Computed values

At the r2SCAN level, MnCo2AuN in P4/mmm shows a N(EF) with SOC of 0.48 per eV per atom.
At the r2SCAN level, orthorhombic Sc2Pd2Ge3 in #63 shows a closest Ge–Ge contact distance of 2.40 Å, a minimum Pd–Ge interatomic distance of 2.44 Å and a minimum Sc–Ge interatomic distance of 2.87 Å.
According to r2SCAN, orthorhombic La3RhAg in #62 has an avg. Bader vol. (La) of 26.6 Å³, an avg. Bader vol. (Rh) of 31.1 Å³ and an avg. Bader vol. (Ag) of 35.1 Å³.
At the r²SCAN+U level, Ba3CrTi2O9 in C2/m shows a largest sphere-integrated spin magnetic moment of 1.72 Bohr magnetons.
At the r2SCAN level, rhombohedral Ce2Ni3Os in #166 shows a L* of 84, a redness (a*) of -1, a b* (CIELAB color) of 5 and a chroma (C*ab) of 5.
At the r²SCAN+rVV10 level, orthorhombic KCaBr3 in #63 shows a ⟨q_Bader⟩(K) of 0.85 e, a ⟨q_Bader⟩(Ca) of 1.56 e and a ⟨q_Bader⟩(Br) of -0.81 e.
At the r2SCAN level, orthorhombic Zr2Ni2Zn in #71 shows a calculated VBM–CBM gap of 0.00 eV.
According to r2SCAN, tetragonal V4Rh5Pt4 in #87 has an absolute value of the spin moment μS at the V site (SOC included) of 0.77 Bohr magnetons, an absolute value of the spin moment μS at the Rh site (SOC included) of 0.18 Bohr magnetons and a total spin magnetic moment with spin-orbit coupling of 2.46 μB per formula unit.
At the r2SCAN level, tetragonal ZrTaAu in #129 shows an unscreened plasma frequency of 4.30 eV, a root-mean-square Fermi velocity of 4.09 ×10⁵ m/s, a ρ0λ product of 11.4 ×10⁻¹⁶ Ω m², a minimum plasma frequency of 3.28 eV, a ħω_p (max) of 4.73 eV and a figure of merit ρλ along the optimal transport axis of 9.31 ×10⁻¹⁶ Ω m².
At the r²SCAN+U level, MnTiO3 in Cmcm shows a n(Mn 3d) per atom summed over filled states of 5.2, a centre of gravity of the occupied Mn 3d states with respect to the top of the valence band of -2.55 eV, a n(Ti 3d) per atom summed over filled states of 2.0, a centre of gravity of the occupied Ti 3d states with respect to the top of the valence band of -4.24 eV, a n(O 2p) per atom summed over filled states of 5.0 and a centre of gravity of the occupied O 2p states with respect to the top of the valence band of -3.81 eV.
According to r2SCAN, SrIr6SiAs3 in P-6m2 has a Sr 4d PDOS at EF (states/eV/Sr atom) of 0.12, an Ir 5d PDOS at EF (states/eV/Ir atom) of 0.53, a Si 3p PDOS at EF (states/eV/Si atom) of 0.10, an As 4s PDOS at EF (states/eV/As atom) of 0.030 and an As 4p PDOS at EF (states/eV/As atom) of 0.18.
According to r²SCAN shifted to the HSE06 gap, triclinic Rb2Ag2F7 in #2 has a RI at 589 nm (vibration direction 40° from b) of 0.07, a refractive index at 589 nm at 40° to the c axis of 1.43 and a real part of the refractive index at 589 nm with the electric field 46° off the a axis of 1.66.